Computed values

| Crystal | Symmetry | System | Method | Remark | Result |
|---|---|---|---|---|---|
| Ni2Si | Pnma | Hf on Si's site | optB86b-vdW on r2SCAN geometries | not checked against measurements | solution energy (against bulk Hf and bulk Si) 0.87 eV |
| Mo3Si | Pm-3n | one Br atom captured by the Si monovacancy, Br adjacent to 12 Mo, relative to the defect-free crystal and gas-phase Br2, pure Si as reservoir for the removed Si | r2SCAN+rVV10 on rescaled r2SCAN geometries | not checked against measurements | solution energy (without zero-point energy) 5.42 eV; solution energy (with zero-point energy from r2SCAN) 5.43 eV |
| NbB2 | P6/mmm | Fe dopant on a B site (Fe_{B}) | RPBE on r2SCAN geometries | not checked against measurements | solution energy (against bulk Fe and bulk B) 0.92 eV |
| amorphous ZnSnO3 | - | one H2O molecule, at one cell's lowest site, centred 1.18 Å from the nearest atom of the undisturbed glass, closest contact H to O 1.39 Å | r2SCAN on r2SCAN+rVV10 geometries | not checked against measurements; a learned potential made the glass; bonds of the glass change; for the intact gas, which may also react with the glass; the energy may include a settling of the glass | solution energy (from the free gas, negative if bound) -0.30 eV |
| TaN | P-6m2 | vanadium dopant on a Ta site | DFT (r2SCAN) | not checked against measurements | solution energy (against bulk V and bulk Ta) 0.23 eV |
| non-crystalline SiO2 of normal mass density from a bond-switching simulation | - | one Cl2 molecule, lowest-energy interstitial site of one cell, centre 2.88 Å from the nearest pristine host atom, shortest contact with the host Cl···O 3.10 Å | r2SCAN+rVV10 | not checked against measurements; the glass is a bond-switching model | solution energy (from the free gas, negative if bound) -0.50 eV; zero-point correction to the solution energy 0.02 eV |
| Ti2AlC | P6_3/mmc | Na dopant on a Ti site (Na_{Ti}) | DFT (r2SCAN) | not checked against measurements; a structure wasn't relaxed in its final electronic state | solution energy (against bulk Na and bulk Ti) 4.48 eV |
| La interstitial in a-W50Si20N30 | - | largest interstitial voids as initial sites, relaxed, arithmetic mean over sites | RPBE on r2SCAN geometries | not checked against measurements; a learned potential made the glass | solution energy (against bulk La) -1.11 eV |
| HfB2 | P6/mmm | Ti dopant on a Hf site (Ti_{Hf}), rich limits from the elemental reference phases or the onset of spontaneous vacancy formation, neglecting secondary compound phases | DFT (r2SCAN) | not checked against measurements; may not be converged with the cell's size | solution energy (Hf-rich, Ti from bulk Ti) 0.11 eV; solution energy (B-rich, Ti from bulk Ti) -3.10 eV |
| Ni interstitial in a-Zr2Al2O7 | - | charge state q = 0, lowest-energy site per supercell, averaged over supercells | DD-PBE0 on r2SCAN geometries | not checked against measurements; a learned potential made the glass; charge or spin leaves the guest in some cells; an electronic state is unsure | solution energy (against a free Ni atom) -1.44 eV |
| NiSi2 | Fm-3m | one F atom captured by the Ni monovacancy, F incorporated from HF (releasing H2), 2 Si neighbours, one Si_Ni antisite, including vacancy formation, removed Ni referred to elemental Ni | RPBE on rescaled r2SCAN geometries | not checked against measurements | solution energy (without zero-point energy) 4.05 eV; solution energy (with zero-point energy from r2SCAN) 4.00 eV |
| TiSi2 | Cmcm | Cr dopant on a Si site (Cr_{Si}), most favorable crystallographically distinct site | RPBE on r2SCAN geometries | not checked against measurements | solution energy (against bulk Cr and bulk Si) 1.01 eV |